TASK run on a Si vacancy with 3 N in place of 3 C beside it near the interface of nitrided SiO2 on the polar faces of 4H-SiC, 3.2 Å into the 4H-SiC from interface 1, the Si face, (0001), of 4H-SiC against nitrided SiO2 (remark: one site in one model; the same calculation in HSE06 missed its lab check) finished: thermodynamic transition level ε(+1/0) relative to the 4H-SiC valence band maximum = 0.95 eV, thermodynamic transition level ε(0/-1) relative to the 4H-SiC valence band maximum = 1.13 eV